With r2SCAN on r2SCAN+rVV10 geometries, we obtain for a surface Al atom (bonded to F and 3 O, and to C of the adsorbate; 1.5 Å below the adsorbate-free surface's top heavy atom) beside intact adsorbed GaMe3 on amorphous Al₂O₃ surface with F at an areal density of 7.2 atoms/nm² (coverage = 0.90/nm2) (remark: one small patch, and a learned potential made the glass; the surface is metastable, as it has a lower form; at best metastable, as a reacted form is lower; a bond of the surface opens) a Bader charge of Al (ground state) of 2.50 e and a Bader charge of Al (with the core hole, counting its charge) of 2.82 e.

With r2SCAN, we obtain for interstitial C in wurtzite AlN (P63mc) (charge +2, atom: Al with 4 N at 1.87 to 2.18 Å, 1 C at 1.92 Å and 3 Al at 2.63 to 2.64 Å, 1.9 Å from the defect) a Bader charge of Al (ground state) of 2.42 e and a change in the Bader charge of Al (from the perfect crystal) of 0.02 e.